Sn3Ge2Si (space group P3m1) | DFT (PBEsol) | density of states within about 0.4 eV of the Fermi level: 0.163 states/eV per atom